Computed values

| compound | system | theory | remark | result |
|---|---|---|---|---|
| an adlayer of Me-amd on Al/Cu-terminated η2-CuAl(001) (axes b < c < a) | 1.23 nm² cell, Me-amd: N,N'-dimethylacetamidinate | r²SCAN+rVV10//rev-vdW-DF2 | not checked against measurements; the surface itself rearranges; at best metastable in rev-vdW-DF2; may be far too high, as forms that rebuild the surface were set aside | ΔEf per adsorbate at θ = 4.9 nm⁻² (ref. CH4(g), NH3(g), H2(g)) 4.30 eV |
| NiAl(100)-Al surface carrying an atomic P adlayer | supercell area of 1.0 nm² | optB88-vdW//rev-vdW-DF2 | not checked against measurements; lies above a mixture of thinner and denser layers in rev-vdW-DF2 | mean formation energy per adsorbate at 7.0 per nm², against PH3(g) and H2(g) -1.17 eV; mean formation energy per adsorbate at 8.0 per nm², against PH3(g) and H2(g) -1.03 eV |
| CH3C adsorbed on the θ-phase CuAl2 (101) surface, Al/Cu-terminated | supercell area of 1.41 nm² | r²SCAN+rVV10//rev-vdW-DF2 | not checked against measurements | mean formation energy per adsorbate at 0.7 per nm², against CH4(g) and H2(g) 2.66 eV |
| rhodium (100) surface with adsorbed HCOO | supercell area of 1.16 nm² | optB88-vdW//rev-vdW-DF2 | a forced packing, past saturation | ΔEf per adsorbate at θ = 11.2 nm⁻² (ref. H2O(g), CH4(g), H2(g)) 2.08 eV; ΔEf per adsorbate at θ = 12.0 nm⁻² (ref. H2O(g), CH4(g), H2(g)) 2.36 eV |